With r2SCAN meta-GGA, we obtain for AlInB2N4 in I-42m, #121 an average electron effective mass of 0.34 m₀. Calculations on Pb3HgSe2Te2 in P3m1 with rev-vdW-DF2 yield an average electron effective mass of 0.12 m₀. Calculations on CsBrF2 in P63/mmc, #194 with GGA-PBEsol yield an average electron effective mass of 1.17 m₀. With r2SCAN meta-GGA, we obtain for C2ZnN2S2 in P21/c, #14 an average electron effective mass of 0.95 m₀.